{"compound": "CaAu2Cd", "space_group": "Fm-3m", "system": "(110) surface, 9.7 Å film", "method": "r²SCAN", "mean nearest-neighbour (NN) spacing [angstrom]": 2.940, "vertical distance between the film's topmost and bottommost nuclei [angstrom]": 7.871, "shortest interatomic contact [angstrom]": 2.906}
{"compound": "Li4SbVO6", "space_group": "C2", "system": "neutral O interstitial, 36-atom cell", "method": "GGA-PBE", "max. displacement of host atoms [angstrom]": 0.930}